Calculated properties

Crystal & Symmetry & System & Method & Effective mass of electrons [m0] \\
\hline
monoclinic NaLiBi$_{2}$Hf$_{4}$O$_{12}$ & Pm, no. 6 & - & DFT-r2SCAN & 0.88 \\
trigonal ordered Mg$_{0.5}$Zn$_{0.5}$O & P3m1, no. 156 & -1.5% (0001) biaxial strain & DFT-PBE & 0.28 \\
tetragonal SrCaGaTaO$_{6}$ & I$\bar{4}$, no. 82 & +3.6% biaxial (001) strain at constant perpendicular cell length & DFT-r2SCAN & 0.71 \\
orthorhombic Ca$_{3}$HfZr$_{2}$O$_{9}$ & Cmmm, no. 65 & - & DFT-PBE & 0.55 \\